[DFT (r2SCAN)] Ir (Fm-3m, No. 225), cleavage along the (100) plane, split where the atomic layer spacing is 1.92 Å: surface broken bond density Db = 54.2 per nm², longitudinal elastic constant normal to the plane = 634 GPa
[rev-vdW-DF2] SiClI* → SiI* + Cl* on the Si-terminated tetragonal MoSi2(112) surface: Cl-Si bond length in the transition state (breaking bond) = 2.31 Å, magnitude of the TS imaginary frequency with the slab atoms held fixed = 66 cm⁻¹, q_Bader(ads) at the TS = -0.37 e, zero-point energy correction to the forward activation energy = -0.02 eV
[DFT (r2SCAN)] amorphous ternary oxide containing gallium and zinc in a mole ratio of 2 to 1, O atom (bonded to 2 Ga and 1 Zn; 3.89 Å from the defect) at an O vacancy (charge +2; the missing O was bonded to 3 Ga; nearest metals Ga at 2.2 Å, Ga at 2.2 Å, Ga at 2.8 Å, Ga at 3.3 Å and Zn at 3.4 Å) (remark: not checked against measurements; a learned potential made the glass; includes a lasting rearrangement of the glass; without the cell's charged background, about 0.2 eV higher per unit of positive charge; with the core hole its sign may differ): O 1s binding energy shift in the initial-state approximation, relative to the O mean in the pristine film = 0.14 eV, initial-state ΔBE(O 1s) vs. the same atom without the defect = 0.02 eV
[B2GP-PLYP-D3(BJ)//ωB97X-D3(BJ)] gas-phase dissociative ionization e⁻ + SiMe3(CH2Ph) → SiMe2(CH2Ph) + CH3⁺ + 2 e⁻ (remark: not checked against measurements): thermodynamic energy threshold E_thr at 0 K = 13.61 eV
[optB88-vdW//rev-vdW-DF2] the reaction Al(CH2CHCH2)(CH3)* → Al(CH3)* + CH2CHCH2* on Al/Ni-terminated NiAl(110) (remark: this method puts whole depositions too far uphill): reaction energy relative to isolated adsorbed species, without coadsorbate interactions = 0.09 eV
[DLPNO-CCSD(T)/CBS//B3LYP-D4 plus ωB97M-V/SMD solvation] Si–O bond cleavage by aqueous HF2⁻ at SiF2-O in the SiF2O(SiH2O) ring (a cluster model of strained SiO2), 3 additional explicit water molecules, 1 M etchant, associative mechanism (remark: this method missed its lab check): Gibbs free energy barrier at 25 °C (largest rise from the reactants or any preceding minimum) = 44.1 kJ/mol, base-10 logarithm of the per-bond Eyring rate in s⁻¹ at 25 °C and an etchant concentration of 1 mol L⁻¹ = 5.1
[B2GP-PLYP-D3(BJ)//ωB97X-D3(BJ)] gaseous IrI⁺, quartet, cation of: iridium monoiodide (remark: the doublet is spin-contaminated, so the true gap may differ much; the ion may have a lower form): electronic energy of the doublet relative to the quartet = 0.54 eV
[DFT (LDA)] stack of α-In2Se3 (fourfold side up), α-In2Se3 (fourfold side down) and α-In2Se3 (fourfold side down) (bottom to top) in AcBbA CbBaC AbBcA stacking, anion positions in capital letters, lowest atomic plane first (remark: not checked against measurements): in-plane lattice constant held at the single-layer value = 3.982 Å
[r2SCAN+rVV10] Ca-substituted perovskite SrTiO3 (3 Ca on Sr sites per 8 formula units), unstressed Pm structure, one quasi-random configuration, a ≤ b ≤ c in pseudocubic notation (remark: not checked against measurements; the perovskite cell's tilts and polarity may come from its cation order; omits the quantum motion that keeps real SrTiO3 non-polar; includes local shifts around the defects): mean Ti polar displacement along the a axis = 0.000 Å, mean Ti polar displacement along the b axis = 0.043 Å, average polar shift of Ti in the c direction = 0.075 Å
[RPBE//rev-vdW-DF2] the reaction SiHOH* → OH* + SiH* on Si-terminated Mo5Si3(110) (remark: not checked against measurements): reaction energy relative to isolated adsorbed species, without coadsorbate interactions = 0.23 eV
[transition-state theory on HSE06-D3(BJ)//r2SCAN+rVV10] H-covered Si(001)-2×1 with rebonded SB steps, reaction Si3H8(g) + H* → Si2H5* + SiH4(g) (exchange with a surface group; the molecule's Si atom gives one of its own H atoms to the leaving group, and takes the surface's) at a surface Si atom that is rebonded to a step, 4.73 nm² cell (remark: not checked against measurements): log10 of the rate constant in s⁻¹ from the adsorbed state at 800 °C = 4.3, log10 of the rate constant in s⁻¹ from the adsorbed state at 1000 °C = 5.6
[rev-vdW-DF2] nitrogen adatom on graphene (remark: the same calculation in r2SCAN+rVV10 missed its lab check on barriers): hopping barrier along the easiest diffusion direction = 0.865 eV
[a collision-limit estimate on CCSD(T)//PBE0-D3(BJ)] gas-phase reaction NH2I → NHI + H (remark: not checked against measurements): log10 of the upper-bound first-order rate constant (s⁻¹) in the high-pressure limit at 200 °C = -27.1, log10 of the upper-bound first-order rate constant (s⁻¹) in the high-pressure limit at 300 °C = -19.4, log10 of the upper-bound first-order rate constant (s⁻¹) in the high-pressure limit at 400 °C = -14.0
[hybrid DFT (HSE06)] bixbyite Y2O3, Pd_{Y}, site 8a, first coordination shell 6 × O, average site–O distance 2.28 Å: spectral width of the emission at room temperature (e⁻ capture, initial q = 0) = 0.78 eV
[PBE0-D3(BJ)/SMD//B3LYP-D4] aqueous cleavage of the Si-O bond of Si(OPO(OH)2)(OSiH3)2-OSiH3 (a cluster model of SiO2) by HF2⁻, 3 added explicit waters, c(etchant) = 1 mol/L, associative path instead of the lowest path located (remark: this method missed its lab check): Gibbs free energy barrier at 25 °C (largest rise from the reactants or any preceding minimum) = 35.3 kJ/mol
[DFT (r2SCAN)] GaN (P63mc) with Cd on 6.25% of the Ga sites (2.7×10²¹ cm⁻³), periodic array of neutral dopants, at the undoped r2SCAN lattice, site symmetry 3m (remark: not checked against measurements): average Cd nearest-neighbor distance = 2.140 Å, shortest nearest-neighbour bond length at the cadmium atom = 2.124 Å, largest distance from Cd to a nearest neighbor = 2.145 Å, off-site displacement of the cadmium atom = 0.07 Å, magnetic moment per impurity atom = 0.99 μB, mean undoped-host bond length at the substitution site = 1.948 Å